{"formula": "Cd₂MnTe₃", "sg": "P6₃mc", "xc": "r²SCAN", "remark": "not the ground state", "CBM effective mass [m_e]": 0.10}
{"formula": "CsK₃H₄", "sg": "I4/mmm", "xc": "r²SCAN", "CBM effective mass [m_e]": 0.53}
{"formula": "LaWN₃", "sg": "Pmc2₁", "xc": "r²SCAN", "CBM effective mass [m_e]": 0.35}
{"formula": "BaSr2ZnSi2O8", "sg": "P-3m1", "xc": "PBEsol+U", "CBM effective mass [m_e]": 0.39}